Simulation summary

Within r2SCAN, trigonal Hf2TaSe2Te4 in P3m1, No. 156 is found to have a density of states within about 0.2 eV of the Fermi level of 0.371 states/eV per atom.
Within r2SCAN, rhombohedral ordered Sr2Ge0.5Sn0.5 in R-3m, No. 166 is found to have a mean electron mass of 0.55 m_e.
Within HSE06, Y2Se3 in Fddd is found to have an energy of formation of -2.2 eV/atom.
TiP-type ZrAs (starting from the P63/mmc structure) was studied in WC, where its density of states within about 0.2 eV of the Fermi level equals 0.304 states/eV per atom.
chalcopyrite MgSiN2 in I-42d was studied in PET-OMat-S+D3(BJ) (machine-learned potential), where its mean lattice thermal conductivity at 300 K equals 57.94 W/(m K), its lattice thermal conductivity across the c axis at 300 K equals 60.83 W/(m K), its lattice thermal conductivity along the c axis at 300 K equals 52.16 W/(m K) and its mean lattice thermal conductivity at 300 K with a single isotope of each element equals 61.33 W/(m K). As measured, MgSiN2 (Pna21) has a thermal conductivity of 23 W/(m K) (ceramic, 300 K) and a thermal conductivity of 21.9 W/(m K) (ceramic).
AgAlSiTe3Se in P1 was studied in r2SCAN, where its static permittivity equals 10.
Within DD-PBE0, orthorhombic ScGaTe3 in Cmc2_1, No. 36 is found to have a calculated band gap of 0.8 eV.
Ta2W2Mo in I4mm was studied in HISS+SOC, where its volume equals 16 Å³/atom.
Within MS-B86bl, orthorhombic Pb3SeO4I2 in Amm2, No. 38 is found to have a calculated band gap of 1.5 eV.
Within HSE12s, Zn5S3SeTe in R3m (-1.5% biaxial strain in the (10-10) plane) is found to have a calculated band gap of 1.2 eV.
Within PET-OMAD-S+D3(BJ) (machine-learned potential), rhombohedral CaMgPCl in R-3m, No. 166 is found to have an energy of formation of -1.6 eV/atom.
trigonal CdHgZn4Te6 in P3m1, No. 156 was studied in PBEsol, where its mean electron mass equals 0.05 m_e.
tetragonal WNi2Al3 in P4/mmm, No. 123 was studied in PBEsol+DMFT, where its largest lasting moment of a d shell in the paramagnet equals 0.018 μB, its largest instantaneous moment of a d shell equals 0.924 μB and its mass enhancement of the quasiparticles equals 1.068.
monoclinic Mg4TaNbN6 in C2, No. 5 was studied in optB88-vdW, where its volume equals 11 Å³/atom.
Within r2SCAN, rhombohedral Au6As2O6SeS in R3, No. 146 (same cell size and shape as Ag6As2O6SeS) is found to have a mean distance to the nearest neighbour of 1.875 Å and a mean distance from the Au site to its first shell of neighbours of 2.380 Å.
MgCdZn2TeSe3 in Cm (+2.25% shear strain between [010] and [001]) was studied in r2SCAN, where its lowest optical phonon at the zone centre (negative if imaginary) equals 56.35 cm⁻¹, its mean electronic relative permittivity equals 6.126 and its long-wavelength refractive index (mean over directions) equals 2.475.